DFT results

Er-doped polar orthorhombic HfO2 (Pca2₁) with Er on 6.25% of cation sites and charge-compensating vacancies on 1.56% of O sites, (111) film, 0% epitaxial strain, one Hf30Er2O63 SQS supercell / r²SCAN+rVV10 / average Bader charge of Er 2.20 e / average Bader charge of Hf 2.73 e / average Bader charge of O -1.37 e